DFT results

According to r2SCAN+rVV10, polar orthorhombic (Pca21) HfO2 with Si on 6.25% of the cation sites ((111) film at +1% biaxial strain, one quasi-random Hf30Si2O64 cell, lowest unconstrained path found for polarization reversal in 32 formula units) (remark: the saddle is unconfirmed) has an average volume per cation in the transition-state structure of 32.98 Å3 and a calculated E<sub>g</sub> (at the transition state) of 5.01 eV.

According to r2SCAN+rVV10, Ga-doped rocksalt Al<sub>0.75</sub>Sc<sub>0.25</sub>N with 16.7% of the cation sites substituted (cell and ions relaxed to zero stress, single Al<sub>28</sub>Sc<sub>12</sub>Ga<sub>8</sub>N<sub>48</sub> SQS cell) has a cell volume normalized per cation site of 18.49 Å3.

According to r2SCAN+rVV10, wurtzite GaN with Y on 16.7% of the cation sites ((0001) film at -2% biaxial strain, one quasi-random Ga40Y8N48 cell, uniform polarization reversal through the layered hexagonal structure) has an average volume per cation in the transition-state structure of 25.18 Å3, a c/a ratio at the transition state of 1.743 and a calculated E<sub>g</sub> (at the transition state) of 1.98 eV.

According to r2SCAN+rVV10, La-doped layered hexagonal Ga<sub>0.75</sub>Sc<sub>0.25</sub>N (8.33% of cation sites, layers held flat) (cell and ions relaxed to zero stress, single Ga<sub>32</sub>Sc<sub>12</sub>La<sub>4</sub>N<sub>48</sub> SQS cell) has a cell volume normalized per cation site of 24.73 Å3 and an axial ratio of 1.342.

According to r2SCAN+rVV10, Mg/Ti co-doped zinc-blende GaN (4.17% Mg and 4.17% Ti, as fractions of cation sites) (cell and ions relaxed to zero stress, single Ga<sub>44</sub>Mg<sub>2</sub>Ti<sub>2</sub>N<sub>48</sub> SQS cell) has a cell volume normalized per cation site of 22.81 Å3.

At the r2SCAN+rVV10 level, Y-doped layered hexagonal Al<sub>0.83</sub>Sc<sub>0.17</sub>N (4.17% of cation sites, layers held flat) (cell and ions relaxed to zero stress, single Al<sub>38</sub>Sc<sub>8</sub>Y<sub>2</sub>N<sub>48</sub> SQS cell) shows a cell volume normalized per cation site of 21.23 Å3 and an axial ratio of 1.262.

At the r2SCAN+rVV10 level, Ti-substituted ZrO<sub>2</sub> (monoclinic, P21/c) with a Ti cation fraction of 12.5% (in-plane cell vectors of the polar phase's (001) plane scaled by -2% biaxial strain, own orientation of lowest energy, one special quasi-random Zr<sub>28</sub>Ti<sub>4</sub>O<sub>64</sub> cell) shows a cell volume normalized per cation site of 33.38 Å3 and a mean in-plane stress (tensile positive) of -8.2 GPa.

At the r2SCAN+rVV10 level, wurtzite-structure Al<sub>0.67</sub>Sc<sub>0.33</sub>N with 16.7% of its cation sites occupied by B (cell and ions relaxed to zero stress, single Al<sub>24</sub>Sc<sub>16</sub>B<sub>8</sub>N<sub>48</sub> SQS cell) shows a cell volume normalized per cation site of 21.72 Å3, an axial ratio of 1.505 and a mean dimensionless internal parameter, u of 0.4084.